Simulation summary

We ran r2SCAN on SmRh3Ge2 in Imma and found that its formation energy per atom is -0.90 eV per atom.

We ran optB86b-vdW on MgTlAs (magnesium thallium arsenide) in P4/nmm, #129 (remark: with spin-orbit coupling) and found that its energy above the lowest-energy combination of other phases is 55 meV per atom.

We ran r2SCAN on wurtz-stannite Li2CdSnS4 and found that its CBM effective mass is 0.30 m₀.

We ran r2SCAN+rVV10 on the (110) surface of CsCuO (cesium copper oxide) in I4/mmm, #139 and found that its surface energy per unit area is 0.31 J m-2.

We ran r2SCAN+rVV10 on the (312) surface of Ta6ReAu in Pm-3 and found that its work function φ is 4.15 eV.

We ran the study of a defect (r2SCAN, against HSE06's band edges) on Ni in an interstitial position in SnTaO3 (tin tantalum oxide) in C2, #5 and found that its energy of formation of the defect with the Fermi energy at the gap centre, in the growth limit that favours it is -0.29 eV and its interstitial formation energy at mid-gap (elemental reference) is -0.71 eV.

We ran r2SCAN+rVV10 on the (102) surface of La4Zn3Bi8 intermetallic in I-42m, #121 and found that its surface energy per unit area is 0.77 J m-2.

We ran r2SCAN on the (10-12) surface of Lu5Pb3 intermetallic in P63/mcm, #193 and found that its surface energy per unit area is 1.07 J m-2.

We ran r2SCAN+rVV10 on AuSn5Se4 (gold tin selenide) in I4/m, #87 and found that its magnetic moment is 0.00 μB/atom.

When rorisite (CaClF) in P4/nmm, #129 is calculated with r2SCAN+rVV10, the magnetic moment is 0.00 μB/atom.

When Ti3W2Re3 in Immm is calculated with r2SCAN, the magnetic moment is 0.00 μB/atom.

When Na2CuAl7 intermetallic in P4mm, #99 is calculated with r2SCAN+rVV10, the volume per atom is 19.4 Å³ per atom.